First-principles data

- (001) Sc$_{8}$Se$_{3}$S$_{4}$ surface [C2/m]: DFT (r2SCAN) surface energy 0.6 J/m²
- TiWPd$_{6}$ [P6$_{3}$/mmc]: DFT (r2SCAN) bulk modulus 218 GPa